With r2SCAN meta-GGA, we obtain for Ta5Sb (P2/m) a unit-cell parameter a of 4.603 Å, a unit-cell parameter b of 3.516 Å, a unit-cell parameter c of 7.083 Å, a density of 15.44 g/cm³, an average nearest-neighbor distance ⟨d_NN⟩ of 2.861 Å and a mean separation ⟨d⟩ between antimony and its 14 closest neighbors of 3.082 Å. Calculations on the Li_Ni defect in NiFe2B2 (P4/mbm) (1 out of 8) with DFT (PBEsol) yield a unit-cell parameter a of 5.321 Å, a unit-cell parameter c of 2.894 Å, a mean dopant-site bond length (CN = 4) of 2.157 Å and a relative change in volume per atom of -0.607 %. Calculations on VTi3Te6 (R-3) with DFT (PBEsol) yield a unit-cell parameter a of 6.574 Å and a unit-cell parameter c of 18.73 Å. Calculations on CoMn2Cr (P4/mmm) with r2SCAN meta-GGA (remark: doubtful) yield a unit-cell parameter a of 2.957 Å and a unit-cell parameter c of 5.761 Å.